DFT results

| crystal | case | theory | lowest La–O_ligand Wiberg bond index | maximum La–O_ligand Wiberg bond order | lowest La–OH2 Wiberg bond index | greatest La–O_w Wiberg index among the water ligands |
|---|---|---|---|---|---|---|
| [La(H3SiO4)2(H2O)6]⁺(aq) | square antiprismatic, singlet, ligand bound by 2 O, protonated at O ×6; ligand, in any protonation state: silicate | ωB97M-V/SMD//B3LYP-D4 with no outer waters | 0.41 | 0.48 | 0.22 | 0.25 |